Calculated properties

Task: estimate the LAK on r2SCAN geometries result for the 84 O atoms in amorphous oxide of Ga and Zn in the atomic ratio 1:2 (defect-free, melt-quenched sample 5) (remark: such values missed their lab check; a learned potential made the glass).
Answer: mean absolute ¹⁷O quadrupolar coupling constant C_Q over all sites 3.39 MHz, mean abs(C_Q) of ¹⁷O (43 sites, O–metal CN = 3) 4.38 MHz and mean abs(C_Q) of ¹⁷O (40 sites, O–metal CN = 4) 2.37 MHz